Q: What does PBEsol on HSE06 geometries give for a C dangling bond (backed by three Si) (charge 0; spin moment 1 μB; 0.8 Å into the 4H-SiC from the interface; nearest its centre are C at 0.0 Å, Si at 1.8 Å and Si at 1.9 Å) in a stack of nitrided 4H-SiC(11-20)/SiO2 stack (remark: atoms' shifts narrowly missed their lab check; one small model of the interface)?
A: The defect-induced initial-state C 1s CLS of a single atom at 0.0 Å from the centre of the defect is 0.49 eV, the defect-induced initial-state Si 2p CLS of a single atom at 1.8 Å from the centre of the defect is -0.05 eV, the defect-induced Si 2p core-level binding energy shift (initial-state approximation, mean of 2 atoms at 1.9 Å from the defect centre) is -0.04 eV, the defect-induced initial-state O 1s CLS of a single atom at 2.8 Å from the centre of the defect is -0.02 eV, the defect-induced C 1s core-level binding energy shift (initial-state approximation, mean of 3 atoms at 2.9 Å from the defect centre) is 0.06 eV and the defect-induced initial-state N 1s CLS of a single atom at 3.0 Å from the centre of the defect is -0.01 eV.